## Au₄Sc (space group No. 87), +1.6% [110] uniaxial strain
PET-OMat-S (machine-learned potential) results
lowest optical phonon at the zone centre (negative if imaginary): 66.81 cm⁻¹

## SnAgSb (space group No. 216)
r²SCAN results
lowest optical phonon at the zone centre (negative if imaginary): 42.54 cm⁻¹

## IrNb₃ (space group No. 223), +1% (001) biaxial strain, out-of-plane dimension fixed
r²SCAN results
lowest optical phonon at the zone centre (negative if imaginary): 109.3 cm⁻¹

## SnCsH (space group No. 40), [010], [100] shear strain component = +1.5%
HSE results
lowest optical phonon at the zone centre (negative if imaginary): 31.56 cm⁻¹

## In₂PdAgAu₂ (space group No. 115)
HSE results
lowest optical phonon at the zone centre (negative if imaginary): 62.78 cm⁻¹

## GaCl₃ (gallium(III) chloride) (space group No. 2)
LDA results
lowest optical phonon at the zone centre (negative if imaginary): 22.87 cm⁻¹

## RuPSe (space group No. 14)
PET-MAD-S 1.6 (machine-learned potential) results
lowest optical phonon at the zone centre (negative if imaginary): 129.9 cm⁻¹

## PbSn₃Cs₄Sb₄ (space group No. 156), -0.8% equibiaxial strain in (10-10)
HSE results
lowest optical phonon at the zone centre (negative if imaginary): 33.44 cm⁻¹